Task: estimate the r2SCAN+rVV10 result for K2NbOBr5 (space group P4mm, tetragonal).
Answer: magnetization M 0.0 μ_B/atom

Task: estimate the the Bethe-Salpeter equation (on r2SCAN's bands) result for Cs3PO2S2 (space group Pnma) (gap: G0W0).
Answer: lowest singlet exciton binding energy from the Bethe–Salpeter equation 1.098 eV, energy of the first bright exciton relative to the lowest singlet exciton 11 meV, energy of the first non-dark singlet exciton relative to the lowest singlet 11 meV, first bright exciton's total oscillator strength 0.23 per nm³, oscillator strength of the first bright exciton along its strongest polarization direction 0.7 per nm³ and ΔEST 434.8 meV